First-principles data

Compound  Symmetry  Case  Theory  Remark  Effective mass of electrons [m_0]
Pb2HfSnO6  No. 123  -  r2SCAN  -  0.31
PbCaTi2O6  No. 123  -  PBE  doubtful  0.64
NaLiY2S4  Cm  -  r2SCAN  -  0.51
magnesium orthotitanate  No. 91  -  LDA  -  3.86
cubic AlLaO3  No. 221  +3% strain applied along the [110] axis  r2SCAN+D3(BJ)-ATM+SOC  -  0.54
β-Zn2V2O7  C2/m  -1.2% uniaxial strain along [100]  r2SCAN  -  1.44
CaZn3O4  No. 38  -  PBE  -  0.20
PbSnSTe  No. 38  -  rev-vdW-DF2  -  0.13
Zn7S4Se3  No. 160  -  mBJ  -  0.24
rubidium hexafluoroarsenate  No. 148  -  PBE  -  1.09
Sn3SiGe5C9  No. 157  under biaxial strain of -2% in the (0001) plane  GLLB-SC  -  0.33
In3GaTeSe3  No. 156  -  PBE+D3(BJ)  doubtful: the gap is so narrow that the bands may be inverted  0.06
ruthenium tetroxide  No. 15  -  rev-vdW-DF2  -  2.45
Na2PdC2  No. 164  under biaxial strain of -1% in the (0001) plane  PBEsol  -  0.21
KBiHf2O6  No. 121  -  PBEsol  -  0.46
Si2CN4  No. 41  under biaxial strain of +2% in the (001) plane  PBE  doubtful  1.12